DFT results

| Formula | Space group | Method | Bandgap calculated with spin–orbit coupling (SOC) [eV] |
|---|---|---|---|
| K3Zn2IrO6 | C2/m, monoclinic | r2SCAN meta-GGA | 0.08 |